crystal	functional	remark	log10 of an upper bound on the high-pressure rate constant in s⁻¹ (200 °C)	log10 of an upper bound on the high-pressure rate constant in s⁻¹ (300 °C)	log10 of an upper bound on the high-pressure rate constant in s⁻¹ (400 °C)
gas-phase reaction TaCl4(OAc) → TaCl4 + OAc	a collision-limit estimate on ωB97M(2)//PBE0-D3(BJ)	not checked against measurements	-26.8	-18.6	-12.9